Computed values

Crystal; Space group; Functional; Result; experiment
In3AsS2; Immm, orthorhombic; r2SCAN+rVV10; "crystallographic density Dx 6.05 g/cc; energy relative to competing phases 80 meV atom⁻¹; cohesive energy of the solid 3.37 eV per atom; total DOS at the Fermi energy 0.25 per eV per atom"; -
MgAlBO4; Pnma; r2SCAN; "crystallographic density Dx 3.46 g/cc; energy relative to competing phases -12 meV atom⁻¹; cohesive energy of the solid 6.29 eV per atom"; density 3.48 g/cm³ (sinhalite, single crystal, natural gem, some iron)
Tl2Te3O7; P-1, triclinic; r2SCAN; "crystallographic density Dx 6.77 g/cc; energy relative to competing phases -1 meV atom⁻¹; cohesive energy of the solid 3.61 eV per atom"; -
TbOsGa3; Pm-3m; r2SCAN; "crystallographic density Dx 10.63 g/cc; energy relative to competing phases 8 meV atom⁻¹; total DOS at the Fermi energy 0.38 per eV per atom"; -
Co7Ge; Cmmm, orthorhombic; r2SCAN; "crystallographic density Dx 9.01 g/cc; energy relative to competing phases 53 meV atom⁻¹; cohesive energy of the solid 4.59 eV per atom; total DOS at the Fermi energy 0.61 per eV per atom"; -
Ag2Mg2TeO6; C2/m, monoclinic; r2SCAN+rVV10; "crystallographic density Dx 5.43 g/cc; energy relative to competing phases 27 meV atom⁻¹; cohesive energy of the solid 4.31 eV per atom"; -
Zr6ReBi2; P-62m; r2SCAN; "crystallographic density Dx 9.32 g/cc; energy relative to competing phases 5 meV atom⁻¹; cohesive energy of the solid 5.50 eV per atom; total DOS at the Fermi energy 0.77 per eV per atom"; -
Mg(SH)Cl; P63mc; r2SCAN+rVV10; "crystallographic density Dx 2.08 g/cc; energy relative to competing phases 46 meV atom⁻¹; cohesive energy of the solid 3.43 eV per atom"; -
ScMoB4; Immm; r2SCAN; "crystallographic density Dx 5.59 g/cc; energy relative to competing phases 35 meV atom⁻¹; cohesive energy of the solid 6.48 eV per atom; total DOS at the Fermi energy 0.31 per eV per atom"; -
VSiO3; C2/c, monoclinic; r2SCAN; "crystallographic density Dx 4.05 g/cc; energy relative to competing phases 35 meV atom⁻¹; cohesive energy of the solid 6.28 eV per atom"; -
α-Bi(SeO3)Cl; -; r2SCAN+rVV10; "crystallographic density Dx 5.72 g/cc; energy relative to competing phases -18 meV atom⁻¹; cohesive energy of the solid 3.67 eV per atom"; -
Mg3HgS4; Pmn21; r2SCAN; "crystallographic density Dx 3.55 g/cc; energy relative to competing phases 29 meV atom⁻¹; cohesive energy of the solid 3.47 eV per atom"; -
Gd6MnPo2; P-62m, hexagonal; r2SCAN; "crystallographic density Dx 8.70 g/cc; energy relative to competing phases -25 meV atom⁻¹; cohesive energy of the solid 4.12 eV per atom; total DOS at the Fermi energy 0.75 per eV per atom"; -
B20 PdGa; -; r2SCAN; "crystallographic density Dx 9.89 g/cc; energy relative to competing phases -75 meV atom⁻¹; cohesive energy of the solid 4.12 eV per atom; total DOS at the Fermi energy 0.26 per eV per atom"; -
Ni5Ru2; C2/c, monoclinic; r2SCAN; "crystallographic density Dx 10.26 g/cc; energy relative to competing phases 127 meV atom⁻¹; cohesive energy of the solid 5.00 eV per atom; total DOS at the Fermi energy 1.52 per eV per atom"; -
Pr4Bi3; I-43d, cubic; r2SCAN+rVV10; "crystallographic density Dx 8.60 g/cc; energy relative to competing phases 22 meV atom⁻¹; total DOS at the Fermi energy 0.82 per eV per atom"; -